Calculated properties

## orthorhombic Ti2MoB4 in Imm2, No. 44
DFT-r2SCAN results
magnetic moment per atom: 0.00 μB/atom